Simulation summary

Crystal & Case & Method & Remark & Bond length C-H [Å] & Bond length C-C [Å] & Bond length C-N [Å] & Height above the adsorbate-free surface's top heavy atom [Å] \\
\hline
SiO$_{2}$ (amorphous, dried, strained and exposed Si, free OH: 1.4/nm²) & C atom (bonded to 2 H, C and N; one of 2 alike) of intact adsorbed SiMe3(NEt2), θ = 0.69 nm⁻² & r²SCAN+rVV10 & one small patch, and a learned potential made the glass; the surface is metastable, as it has a lower form & 1.09 & 1.52 & 1.52 & 0.7 \\